DFT results

Compound	System	Functional	Remark	AR_↑ [fΩ m²]	Spin-down areal resistance [fΩ m²]
Mn impurity at the fcc Rh Σ9 (114)[11̄0] symmetric tilt GB	substituting for Rh, 3.26 solute atoms per nm²	r²SCAN + Landauer transport	this method missed its lab check on pure metals' clean boundaries; what a magnetic solute adds depends strongly on the functional; may not be converged	1.12	1.17
Mn_Ru defect at the Σ9 (221)[11̄0] symmetric tilt GB in CsCl-type RuAl	3.75 solute atoms per nm²	LDA + Landauer transport	the same calculation in r2SCAN missed its lab check on pure metals' clean boundaries; what a magnetic solute adds depends strongly on the functional; may not be converged	2.34	2.45
Mn at the Σ = 19 (331)[11̄0] symmetric tilt boundary in face-centered cubic Cu	substituting for Cu, 0.9 solute atoms per nm²	PBEsol + Landauer transport	the same calculation in r2SCAN missed its lab check on pure metals' clean boundaries; the functionals differ widely on the added resistance; what a magnetic solute adds depends strongly on the functional; may not be converged	0.503	0.649
Co_Al defect at the Σ9 (221)[11̄0] symmetric tilt GB in CsCl-type NiAl	4.06 solute atoms per nm²	PBEsol + Landauer transport	the same calculation in r2SCAN missed its lab check on pure metals' clean boundaries; a lower structure may exist; the functionals differ widely on the added resistance; what a magnetic solute adds depends strongly on the functional; may not be converged	2.26	2.27